Computed values

C11b WSi2 by PBEsol → density of states within about 0.4 eV of the Fermi level 0.130 states/eV per atom
Sb2 Se2 Sn1 Te2, 2D form by PBE+D3(BJ) → calculated smallest direct gap 0.482 eV
Al2 S1 Se1, 2D form, parallel-stacked bilayer, Se on top of S by SevenNet-l3i5+D3(BJ) (machine-learned potential) → binding energy of the two layers 0.146 J/m²
Ga2 Se1 Te1, 2D form by rev-vdW-DF2 (remark: doubtful) → ionization potential 5.64 eV